First-principles data

GAM predicts that Na₃HCl₂ (P-3m1) has an average electron effective mass of 0.43 m₀.